First-principles data

Task: estimate the r2SCAN result for NpFeSi in No. 62.
Answer: formation energy per atom -0.44 eV per atom

Q: What does r2SCAN give for (H3O)CoBr3 in No. 173?
A: The formation energy per atom is -0.73 eV per atom.

Q: What does r²SCAN+rVV10 give for W3Si6C6N14 in No. 189 (nonmagnetic calculation)?
A: The formation energy per atom is -0.77 eV per atom.

Task: estimate the r²SCAN+U result for CoVO4 in No. 82.
Answer: formation energy per atom -1.73 eV per atom

Task: estimate the r2SCAN result for TiPt4InSi in No. 123.
Answer: formation energy per atom -0.66 eV per atom

Q: What does r2SCAN give for Sr2Fe2O5 in No. 123?
A: The formation energy per atom is -2.37 eV per atom.
In the lab, Sr2Fe2O5 (Ima2) shows a formation enthalpy of -509.6 kcal/mol (298 K).

Task: estimate the r²SCAN+D4 result for AsP3S4 in R3m.
Answer: formation energy per atom 0.02 eV per atom

Q: What does r2SCAN give for ZrNiAs in No. 189?
A: The formation energy per atom is -0.87 eV per atom.